Calculated properties

Task: estimate the r2SCAN with independent particles and HSE06's gap, at long wavelengths result for Li2Nb4O11 (space group R3c, no. 161) (gap: HSE06, wavelength: 589, thickness: 500).
Answer: static refractive index in the independent-particle approximation 2.20 and long-wavelength birefringence in the independent-particle approximation 0.051

Q: What does r²SCAN give for BaPbLa2Ga2O8 (space group P2_1, no. 4)?
A: The ρ is 6.86 g cm⁻³, the signed distance to the hull of all other phases (positive above) is 21 meV atom⁻¹ and the cohesive energy (E_coh) is 5.66 eV atom⁻¹.

Task: estimate the r²SCAN result for TiNb2Mo (space group F-43m, no. 216) (spin-orbit: if heavy).
Answer: logarithmically averaged phonon energy ħω_log 13.7 meV, London magnetic penetration depth of the defect-free crystal (r2SCAN plus any SOC correction) 41 nm, ξ0 (clean limit, r2SCAN + any SOC correction) 13 nm, relative spread of the superconducting gap over the Fermi surface (r2SCAN, with any SOC correction) 13 % and electron–phonon coupling constant times mean square phonon energy (r2SCAN, including any spin–orbit correction) 421 meV²

Q: What does HSE06 give for BiIn7Sb2Te6 (space group P1, no. 1)?
A: The cell volume per atom is 36.3 Å³/atom.